a-InGaZnO4, In atom (bonded to 5 O; 2.59 Å from the defect) at interstitial H (charge +1; as a hydroxyl; nearest metals Zn at 2.5 Å, Ga at 2.5 Å, In at 2.6 Å, In at 3.4 Å and In at 3.4 Å) by LAK on r2SCAN geometries (remark: such values missed their lab check, which had only other elements; a learned potential made the glass) → ¹¹⁵In C_Q 240 MHz
a-In–Ga–Zn–O with cation ratio In:Ga:Zn = 10:1:1, In atom (with a share of the trapped electrons; neighbours O at 2.10, 2.13, 2.16 and 2.35 Å; nearest metal In at 2.83 Å; 3.87 Å from the defect) at interstitial H (charge -1; as a hydroxyl; nearest metals Ga at 2.4 Å, In at 2.8 Å, In at 3.0 Å, In at 3.1 Å and In at 3.1 Å) by DFT-r2SCAN (remark: such values missed their lab check, which had only other elements; a learned potential made the glass; metals trap two of the electrons, and in HSE06 such forms are almost never as stable as charge +1; includes a lasting rearrangement of the glass) → ¹¹⁵In C_Q 153 MHz, electric field gradient asymmetry parameter 0.62
a-In2O3, In atom (bonded to 4 O and 1 H; to 4 O without the defect; 2.10 Å from the defect) at an O vacancy holding two H (charge 0; as two H on metals; the missing O was bonded to 4 In; nearest metals In at 2.0 Å, In at 2.1 Å, In at 2.9 Å, In at 3.2 Å and In at 3.6 Å) by LAK on r2SCAN geometries (remark: such values missed their lab check, which had only other elements; a learned potential made the glass; the structure isn't a minimum in HSE06) → ¹¹⁵In C_Q -129 MHz
amorphous In-Zn oxide (In:Zn = 2:1), In atom (bonded to 5 O; 3.58 Å from the defect) at an O vacancy holding one H (charge -1; as H on metal; the missing O was bonded to 3 In; nearest metals In at 1.5 Å, In at 2.1 Å, In at 2.4 Å, Zn at 2.4 Å and In at 3.6 Å) by DFT-r2SCAN (remark: such values missed their lab check, which had only other elements; a learned potential made the glass; it may ionize in a larger cell; metals trap two of the electrons, and in HSE06 such forms are almost never as stable as charge +1; includes a lasting rearrangement of the glass) → ¹¹⁵In C_Q 318 MHz, electric field gradient asymmetry parameter 0.77
a-In–Ga–Zn–O with cation ratio In:Ga:Zn = 2:1:1, In atom (bonded to 5 O; to 6 O without the defect; 3.68 Å from the defect) at an O vacancy holding two H (charge +2; as one H on metal and a hydroxyl; the missing O was bonded to 1 In, 1 Ga and 1 Zn; nearest metals Ga at 1.8 Å, Zn at 2.1 Å, In at 2.1 Å, Ga at 3.0 Å and Zn at 3.6 Å) by LAK on r2SCAN geometries (remark: such values missed their lab check, which had only other elements; a learned potential made the glass; includes a lasting rearrangement of the glass) → ¹¹⁵In C_Q -219 MHz
non-crystalline In-Ga oxide of metal composition In:Ga = 3:1, In atom (bonded to 6 O at 2.10 to 2.34 Å), defect-free, melt-quenched sample 3 by LAK on r2SCAN geometries (remark: such values missed their lab check, which had only other elements; a learned potential made the glass) → ¹¹⁵In C_Q -205 MHz
non-crystalline In-Zn oxide of metal composition In:Zn = 1:2, In atom (bonded to 5 O at 2.08 to 2.24 Å), defect-free, melt-quenched sample 2 by LAK on r2SCAN geometries (remark: such values missed their lab check, which had only other elements; a learned potential made the glass) → ¹¹⁵In C_Q 185 MHz
a-In–Ga–Zn–O with cation ratio In:Ga:Zn = 1:3:2, In atom (bonded to 5 O at 2.09 to 2.23 Å), defect-free, melt-quenched sample 2 by HSE06 on r2SCAN geometries (remark: such values missed their lab check, which had only other elements; a learned potential made the glass) → ¹¹⁵In C_Q 252 MHz